1. anatase-phase TiO2 with 1 Nd substituted for Ti and 1 H inserted interstitially in a cell of 8 formula units, lowest-energy config. found, stress σ = 0: HSE06 on r2SCAN+rVV10 geometries (remark: the same calculation in r2SCAN+rVV10 missed its lab check; the rutile cell is partly reconstructed; these methods wrongly put other TiO2 phases below rutile) energy with the rutile phase taken as zero -81.8 meV per formula unit
2. Ru(0001) with an adatom, reaction Ru(CO)2* → Ru(CO)2(g) at the added Ru atom (originally bonded to 3 Ru), 1.57 nm² cell: RPBE//r2SCAN+rVV10 (remark: not checked against measurements; a state may be metastable; its electronic state is in doubt) ΔE_des of the etch product 3.17 eV
3. isolated Mn⁰–La⁰ atom pair, head-on approach along the lowest potential curve found, at the stated c.m. energy: scalar-relativistic LDA (remark: not checked against measurements) distance of closest approach at 1000 eV 0.617 angstrom, distance of closest approach at 3000 eV 0.4446 angstrom
4. the reaction Rh(cod)* → Rh(cyclo[CH2CH2CHCHCH2CHCHCH])* + H* on Rh(111) precovered with 4.0 N per nm², 1.01 nm² cell, cod: 1,5-cyclooctadiene: rev-vdW-DF2 (remark: the barrier may be too low, as DFT didn't follow the whole path) breaking C-H bond distance at the TS 1.44 angstrom, ν_imag of the transition state (magnitude, slab frozen) 890 cm^-1, net charge on the adsorbate at the saddle point (Bader partitioning) 0.68 e, ΔZPE‡ (forward) -0.17 eV